Calculations on LaIr3P (space group I4mm, no. 107) with r²SCAN yield a width of hyperbolic range of 0.00 eV and a mean interband ε2 from 800 to 2500 nm of 41.